Simulation summary

Q: What does r²SCAN+rVV10 give for orthorhombic Ag₂LaSb₂ (space group Cmcm, #63)?
A: The per-atom electron population of the occupied Sb(5s) states is 1.6, the occupied Sb 5s band center relative to the Fermi level is -9.32 eV, the per-atom electron population of the occupied Sb(5p) states is 3.5 and the occupied Sb 5p band center relative to the Fermi level is -2.66 eV.

Task: estimate the DFT (r2SCAN) result for monoclinic SnAu₆Y (space group C2/m, #12).
Answer: per-atom electron population of the occupied Y(4d) states 2.3, occupied Y 4d band center relative to the Fermi level -3.38 eV, per-atom electron population of the occupied Au(5d) states 9.7, occupied Au 5d band center relative to the Fermi level -4.71 eV, per-atom electron population of the occupied Sn(5s) states 1.7 and occupied Sn 5s band center relative to the Fermi level -7.32 eV

Q: What does DFT (r2SCAN) give for hexagonal V₄GeAsN₂ (space group P-6m2, #187)?
A: The per-atom electron population of the occupied As(4s) states is 1.6, the occupied As 4s band center relative to the Fermi level is -12.12 eV, the per-atom electron population of the occupied As(4p) states is 3.5, the occupied As 4p band center relative to the Fermi level is -4.26 eV, the per-atom electron population of the occupied N(2p) states is 4.1 and the occupied N 2p band center relative to the Fermi level is -6.26 eV.

Q: What does DFT (r2SCAN) give for hexagonal Zn₃RhCa₂ (space group P6₃/mmc, #194)?
A: The per-atom electron population of the occupied Rh(4d) states is 8.9, the occupied Rh 4d band center relative to the Fermi level is -2.03 eV, the per-atom electron population of the occupied Zn(3d) states is 10 and the occupied Zn 3d band center relative to the Fermi level is -7.30 eV.

Task: estimate the r²SCAN+rVV10 result for orthorhombic Bi₂LuLiCs₂ (space group Ibam, #72).
Answer: per-atom electron population of the occupied Cs(5p) states 6.0, normalized first moment of the occupied Cs 5p projected density of states about the VBM -9.58 eV, per-atom electron population of the occupied Lu(5d) states 1.9, per-atom electron population of the occupied Lu(4f) states 14, normalized first moment of the occupied Lu 4f projected density of states about the VBM -5.13 eV and per-atom electron population of the occupied Bi(6s) states 1.7

Q: What does DFT (r2SCAN) give for orthorhombic ScZnRbF₆ (space group Imma, #74)?
A: The per-atom electron population of the occupied Rb(4p) states is 6.0, the normalized first moment of the occupied Rb 4p projected density of states about the VBM is -8.85 eV, the per-atom electron population of the occupied Zn(3d) states is 10, the normalized first moment of the occupied Zn 3d projected density of states about the VBM is -2.89 eV, the per-atom electron population of the occupied Sc(3d) states is 1.0 and the normalized first moment of the occupied Sc 3d projected density of states about the VBM is -3.77 eV.

Q: What does r²SCAN+rVV10 give for C12H11BrO4S (space group P-1)?
A: The per-atom electron population of the occupied S(3p) states is 2.8, the normalized first moment of the occupied S 3p projected density of states about the VBM is -4.95 eV, the per-atom electron population of the occupied Br(4p) states is 5.1 and the normalized first moment of the occupied Br 4p projected density of states about the VBM is -2.49 eV.

Q: What does DFT (r2SCAN) give for tetragonal IrRh₂Cr (space group P4/mmm, #123)?
A: The per-atom electron population of the occupied Cr(3d) states is 4.9, the occupied Cr 3d band center relative to the Fermi level is -2.46 eV, the per-atom electron population of the occupied Rh(4d) states is 8.2, the occupied Rh 4d band center relative to the Fermi level is -3.21 eV, the per-atom electron population of the occupied Ir(5d) states is 7.9 and the occupied Ir 5d band center relative to the Fermi level is -3.42 eV.

Q: What does r²SCAN+rVV10 give for orthorhombic CeCs₂AsS₃Cl₂ (space group Pnma, #62)?
A: The per-atom electron population of the occupied Cs(5p) states is 6.0, the normalized first moment of the occupied Cs 5p projected density of states about the VBM is -8.74 eV, the per-atom electron population of the occupied Ce(5d) states is 1.6, the per-atom electron population of the occupied Ce(4f) states is 1.2, the normalized first moment of the occupied Ce 4f projected density of states about the VBM is -0.27 eV and the per-atom electron population of the occupied As(4s) states is 1.7.

Task: estimate the DFT (r2SCAN) result for hexagonal Al₃FeSc₃Ge₂ (space group P-62m, #189).
Answer: per-atom electron population of the occupied Sc(3d) states 1.9, occupied Sc 3d band center relative to the Fermi level -2.10 eV, per-atom electron population of the occupied Fe(3d) states 7.0, occupied Fe 3d band center relative to the Fermi level -1.67 eV, per-atom electron population of the occupied Al(3p) states 2.3 and occupied Al 3p band center relative to the Fermi level -3.56 eV

Q: What does r²SCAN+rVV10 give for tetragonal Bi₂Zr₂Ba (space group I4/mmm, #139)?
A: The per-atom electron population of the occupied Bi(6p) states is 4.0 and the occupied Bi 6p band center relative to the Fermi level is -2.50 eV.

Task: estimate the DFT (r2SCAN) result for cubic GaVMn₂ (space group Fm-3m, #225).
Answer: per-atom electron population of the occupied Ga(4p) states 3.0 and occupied Ga 4p band center relative to the Fermi level -3.37 eV